Computed values

When Ti2V2Si3Pd (space group Pm, monoclinic) (ε_[001] = -1%, uniaxial) is calculated with DFT (PBE), the volume per atom is 14.7 Å³/atom. When Mg6ZnS7 (space group R-3m, rhombohedral) (-2.25% (0001) biaxial strain) is calculated with PET-OMat-S+D3(BJ) (machine-learned potential), the volume per atom is 16.4 Å³/atom. We ran PET-OMAD-S (machine-learned potential) on HfTaC2 (space group C2/m, monoclinic) (C2/m site ordering) and found that its volume per atom is 11.5 Å³/atom. When TaNbS5 (space group P2/m, monoclinic) is calculated with MACE-MPA-0 (machine-learned potential), the volume per atom is 26.5 Å³/atom.